compound, symmetry, case, functional, remark, mean electron mass [m_e], measured
GeMg2O2Se2, "Cm, monoclinic", "uniaxial ε_[010] = -4.5%, ε⊥ = 0", vdW-DF-C09, -, 0.27, -
InN8Sc6Y, "Pmm2, orthorhombic", +1.5% biaxial (001) strain at constant perpendicular cell length, PBE, -, 0.29, -
cubic barium chloride, "Fm-3m, cubic", uniaxial strain ε = +1.5% along [001], PBE, -, 0.41, -
Ga2InO6Sc, "P-3m1, trigonal", -, PBEsol, -, 0.30, -
Rh2O3(III)-type indium oxide, -, (001)-plane biaxial strain: -3%, PBE, -, 0.15, "unstrained In2O3 (cubic, Ia-3): electron mass 0.3 m_e"
InN7Sc6, "Immm, orthorhombic", strained +2.25% in shear between [100] and [001], LDA, doubtful: the gap is so narrow that the bands may be inverted, 0.24, -
B4N3P, "Imm2, orthorhombic", -, PBE+D4, -, 0.32, -
h-boron nitride, -, -, r2SCAN, -, 0.55, -
BaHf2O6Sr, "P4/mmm, tetragonal", (100)-plane biaxial strain: -1%, PBEsol, -, 0.45, -
AlFeLa2O6, "R-3, rhombohedral", uniaxial strain ε = +2.4% along [1-100], PBEsol, doubtful, 2.08, -
double perovskite BYNO, -, +2% biaxial (111) strain at constant perpendicular cell length, rev-vdW-DF2, doubtful: the result may have an error that comes from the set-up or the analysis, 0.67, -
CaCdO8S2, "Amm2, orthorhombic", uniaxial strain ε = +2.4% along [100], LDA, -, 0.53, -
AlB2N3, C2/m, -, rVV10, -, 0.49, -
HfO4Sn, "Pmmm, orthorhombic", lattice fixed to that of HfTiO4, LDA, -, 0.36, -
Ag2AlInO4, "P-1, triclinic", ordered variant in P-1, PBE, -, 0.35, -
Br3CsCu2, "Cmcm, orthorhombic", uniaxial strain ε = -1% along [010], PBEsol, -, 0.31, -
GaInO3, "R32, rhombohedral", uniaxial strain ε = -1.5% along [0001], PBEsol, -, 0.18, -
Cd2MgS4Zn, "P3m1, trigonal", uniaxial strain ε = +1% along [1-100], BLYP, -, 0.18, -
In2SSe, "P-6m2, hexagonal", -, PBEsol+D3, -, 0.08, -
CaO9Sr2Ti3, "P4/mmm, tetragonal", under 4.5 GPa pressure, PBEsol, -, 0.52, -
AlAs3In3P, "Pm, monoclinic", -, LAK, -, 0.08, -
Al3GaO8Zn2, "Cm, monoclinic", -, PBEsol, -, 0.30, -
SSe6TeW4, "Cm, monoclinic", (100)-plane biaxial strain: -1.5%, optB88-vdW, doubtful, 0.48, -
Hf2LaO8Ta, "I-4, tetragonal", -, SCAN, doubtful, 2.17, -
BiSb5Se3Te6, -, "two-dimensional crystal, uniaxially strained by +0.75% along a shortest lattice vector", PBEsol, -, 0.09, -
CdHgSnS4, I-4, -, GLLB-SC, -, 0.19, -
Mo3Te8W, "Imm2, orthorhombic", (010)-plane biaxial strain: -1%, rev-vdW-DF2, doubtful, 0.45, -
O6SnSrTi2, "P4/mmm, tetragonal", -, mBJ, doubtful, 0.80, -
GaN6Sc5, "P2/m, monoclinic", -, optB88-vdW, -, 0.23, -
Ag3BiO3, R3c, -, PBEsol, -, 1.32, -
AlHO2, "Pa-3, cubic", -, SCAN, -, 0.38, -
rock-salt RbBr, Fm-3m, -, PBE+D3(BJ), -, 0.37, -